Within r²SCAN+rVV10, LiBiS2 (space group P-3m1) is found to have an enthalpy of formation of -0.82 eV per atom.